Computed values

tetragonal LaTiPd2 (P4/mmm, No. 123)
functional: r2SCAN
ρ_0λ within the basal plane: 9.129 10⁻¹⁶ Ω m²
ρλ along the c-axis: 23.16 10⁻¹⁶ Ω m²

tetragonal ordered Ta1.5Nb0.5Mo (P4/mmm, No. 123)
functional: PBEsol
ρ_0λ within the basal plane: 5.387 10⁻¹⁶ Ω m²
ρλ along the c-axis: 8.521 10⁻¹⁶ Ω m²
isotropic Poisson ratio (VRH): 0.368
polycrystalline longitudinal elastic wave velocity v_l: 4.763 km/s
transverse sound velocity v_t of the polycrystalline aggregate: 2.175 km/s
Debye temperature Θ_D from the average sound velocity: 285.4 K

tetragonal NiIn2 (P4/mmm, No. 123)
functional: r2SCAN
ρ_0λ within the basal plane: 10.19 10⁻¹⁶ Ω m²
ρλ along the c-axis: 8.824 10⁻¹⁶ Ω m²

BaAuCu (P-6m2)
functional: r2SCAN
ρ_0λ within the basal plane: 19.46 10⁻¹⁶ Ω m²
ρλ along the c-axis: 33.75 10⁻¹⁶ Ω m²

trigonal Sc3AsS2 (P-3m1, No. 164)
functional: PBEsol
ρ_0λ within the basal plane: 11.89 10⁻¹⁶ Ω m²
ρλ along the c-axis: 16.91 10⁻¹⁶ Ω m²
isotropic Poisson ratio (VRH): 0.255
polycrystalline longitudinal elastic wave velocity v_l: 6.576 km/s
transverse sound velocity v_t of the polycrystalline aggregate: 3.772 km/s
Debye temperature Θ_D from the average sound velocity: 476.5 K

rhombohedral SrCu2Ga (R-3m, No. 166)
functional: PBEsol
ρ_0λ within the basal plane: 9.147 10⁻¹⁶ Ω m²
ρλ along the c-axis: 33.12 10⁻¹⁶ Ω m²

tetragonal Hf2SnSb3 (P-4m2, No. 115)
functional: PBEsol
ρ_0λ within the basal plane: 19.65 10⁻¹⁶ Ω m²
ρλ along the c-axis: 46.69 10⁻¹⁶ Ω m²
isotropic Poisson ratio (VRH): 0.276
polycrystalline longitudinal elastic wave velocity v_l: 4.056 km/s
transverse sound velocity v_t of the polycrystalline aggregate: 2.258 km/s
Debye temperature Θ_D from the average sound velocity: 262.6 K

tetragonal IrCu3 (I4/mmm, No. 139)
functional: r2SCAN
ρ_0λ within the basal plane: 12.04 10⁻¹⁶ Ω m²
ρλ along the c-axis: 23.67 10⁻¹⁶ Ω m²

hexagonal MoPt (P-6m2, No. 187)
functional: PBEsol
ρ_0λ within the basal plane: 6.416 10⁻¹⁶ Ω m²
ρλ along the c-axis: 6.331 10⁻¹⁶ Ω m²

tetragonal Y2AuCu (P4/mmm, No. 123)
functional: r²SCAN+D3(BJ)-ATM
ρ_0λ within the basal plane: 13.41 10⁻¹⁶ Ω m²
ρλ along the c-axis: 11.11 10⁻¹⁶ Ω m²

rhombohedral BaRh2Sb (R-3m, No. 166)
functional: r2SCAN
ρ_0λ within the basal plane: 16.89 10⁻¹⁶ Ω m²

tetragonal Hf2Zr3Zn (P4/mmm, No. 123)
functional: PBEsol
ρ_0λ within the basal plane: 7.651 10⁻¹⁶ Ω m²
ρλ along the c-axis: 18.62 10⁻¹⁶ Ω m²
isotropic Poisson ratio (VRH): 0.335
polycrystalline longitudinal elastic wave velocity v_l: 4.061 km/s
transverse sound velocity v_t of the polycrystalline aggregate: 2.023 km/s
Debye temperature Θ_D from the average sound velocity: 246.2 K

tetragonal Ag2CuSn (P4/mmm, No. 123), using the Pd2CuSn cell parameters
functional: r2SCAN
ρ_0λ within the basal plane: 9.131 10⁻¹⁶ Ω m²
ρλ along the c-axis: 8.661 10⁻¹⁶ Ω m²

trigonal AsTe2 (P-3m1, No. 164)
functional: r2SCAN
ρ_0λ within the basal plane: 7.764 10⁻¹⁶ Ω m²
ρλ along the c-axis: 6.545 10⁻¹⁶ Ω m²

rhombohedral CaTaP2 (R-3m, No. 166)
functional: r2SCAN
ρ_0λ within the basal plane: 10.90 10⁻¹⁶ Ω m²
ρλ along the c-axis: 34.13 10⁻¹⁶ Ω m²

trigonal BaMgZn2Ga2 (P-3m1, No. 164)
functional: PBEsol
ρ_0λ within the basal plane: 14.81 10⁻¹⁶ Ω m²
ρλ along the c-axis: 18.84 10⁻¹⁶ Ω m²
isotropic Poisson ratio (VRH): 0.238
polycrystalline longitudinal elastic wave velocity v_l: 4.168 km/s
transverse sound velocity v_t of the polycrystalline aggregate: 2.444 km/s
Debye temperature Θ_D from the average sound velocity: 290.0 K

rhombohedral MgSi2 (R-3m, No. 166)
functional: r2SCAN
ρ_0λ within the basal plane: 24.78 10⁻¹⁶ Ω m²
ρλ along the c-axis: 12.70 10⁻¹⁶ Ω m²

tetragonal NbRhCu (I4mm, No. 107)
functional: PBEsol
ρ_0λ within the basal plane: 12.56 10⁻¹⁶ Ω m²
ρλ along the c-axis: 12.27 10⁻¹⁶ Ω m²

rhombohedral SrMgZn2 (R-3m, No. 166), using the SrMgCu2 cell parameters
functional: PBEsol
ρ_0λ within the basal plane: 10.14 10⁻¹⁶ Ω m²
ρλ along the c-axis: 17.34 10⁻¹⁶ Ω m²

ZrTa (P4/nmm), on the lattice of ZrMo
functional: PBEsol
ρ_0λ within the basal plane: 4.915 10⁻¹⁶ Ω m²
ρλ along the c-axis: 9.021 10⁻¹⁶ Ω m²

CuAgSn (P4/nmm)
functional: PBEsol
ρ_0λ within the basal plane: 8.685 10⁻¹⁶ Ω m²
ρλ along the c-axis: 11.47 10⁻¹⁶ Ω m²
isotropic Poisson ratio (VRH): 0.424
polycrystalline longitudinal elastic wave velocity v_l: 3.504 km/s
transverse sound velocity v_t of the polycrystalline aggregate: 1.274 km/s
Debye temperature Θ_D from the average sound velocity: 161.2 K

alpha-titanium
functional: PBEsol
ρ_0λ within the basal plane: 12.53 10⁻¹⁶ Ω m²
ρλ along the c-axis: 9.781 10⁻¹⁶ Ω m²

tetragonal ordered YTiGe0.5Si0.5 (P4mm, No. 99)
functional: PBEsol
ρ_0λ within the basal plane: 15.28 10⁻¹⁶ Ω m²
ρλ along the c-axis: 35.33 10⁻¹⁶ Ω m²
isotropic Poisson ratio (VRH): 0.273
polycrystalline longitudinal elastic wave velocity v_l: 5.624 km/s
transverse sound velocity v_t of the polycrystalline aggregate: 3.141 km/s
Debye temperature Θ_D from the average sound velocity: 382.5 K

tetragonal HfCuNi (I4mm, No. 107)
functional: r²SCAN+rVV10
ρ_0λ within the basal plane: 12.72 10⁻¹⁶ Ω m²
ρλ along the c-axis: 17.55 10⁻¹⁶ Ω m²

hexagonal CaVB4 (P6/mmm, No. 191)
functional: PBEsol
ρ_0λ within the basal plane: 10.09 10⁻¹⁶ Ω m²
ρλ along the c-axis: 19.27 10⁻¹⁶ Ω m²
isotropic Poisson ratio (VRH): 0.130
polycrystalline longitudinal elastic wave velocity v_l: 10.61 km/s
transverse sound velocity v_t of the polycrystalline aggregate: 6.916 km/s
Debye temperature Θ_D from the average sound velocity: 1067 K

VTa3 (P4/mmm), on the lattice of VW3
functional: PBEsol
ρ_0λ within the basal plane: 3.850 10⁻¹⁶ Ω m²
ρλ along the c-axis: 3.673 10⁻¹⁶ Ω m²

Ca2La2Ir (P4/mmm)
functional: PBEsol
ρ_0λ within the basal plane: 24.57 10⁻¹⁶ Ω m²
isotropic Poisson ratio (VRH): 0.296
polycrystalline longitudinal elastic wave velocity v_l: 3.705 km/s
transverse sound velocity v_t of the polycrystalline aggregate: 1.993 km/s
Debye temperature Θ_D from the average sound velocity: 201.5 K

Rh2CuAl2 (P3m1)
functional: PBEsol
ρ_0λ within the basal plane: 13.19 10⁻¹⁶ Ω m²
ρλ along the c-axis: 20.51 10⁻¹⁶ Ω m²
isotropic Poisson ratio (VRH): 0.363
polycrystalline longitudinal elastic wave velocity v_l: 5.574 km/s
transverse sound velocity v_t of the polycrystalline aggregate: 2.582 km/s
Debye temperature Θ_D from the average sound velocity: 353.1 K

tetragonal TaNi2Ga (P4/mmm, No. 123), using the VNi2Ga cell parameters
functional: PBEsol
ρ_0λ within the basal plane: 5.950 10⁻¹⁶ Ω m²
ρλ along the c-axis: 8.804 10⁻¹⁶ Ω m²

Mo (Im-3m), +3% uniaxial strain along [001]
functional: r2SCAN
ρ_0λ within the basal plane: 6.312 10⁻¹⁶ Ω m²
ρλ along the c-axis: 6.312 10⁻¹⁶ Ω m²
strain-induced change in total energy: 17.20 meV per atom
uniaxial stress σ (positive in tension): 11.45 GPa

LaCuP (I41md)
functional: PBEsol
ρ_0λ within the basal plane: 18.13 10⁻¹⁶ Ω m²
ρλ along the c-axis: 20.76 10⁻¹⁶ Ω m²
isotropic Poisson ratio (VRH): 0.236
polycrystalline longitudinal elastic wave velocity v_l: 5.374 km/s
transverse sound velocity v_t of the polycrystalline aggregate: 3.159 km/s
Debye temperature Θ_D from the average sound velocity: 388.8 K

tetragonal SrAg2GeSi (I4mm, No. 107)
functional: PBEsol
ρ_0λ within the basal plane: 17.26 10⁻¹⁶ Ω m²
ρλ along the c-axis: 11.67 10⁻¹⁶ Ω m²
isotropic Poisson ratio (VRH): 0.270
polycrystalline longitudinal elastic wave velocity v_l: 4.510 km/s
transverse sound velocity v_t of the polycrystalline aggregate: 2.533 km/s
Debye temperature Θ_D from the average sound velocity: 308.4 K